First-principles data

When PdHg (P4/mmm) is measured, the formation enthalpy is -11.3 kcal/mol. According to r2SCAN meta-GGA, PdHg (space group No. 215) (no spin) has a formation energy of -0.08 eV per atom.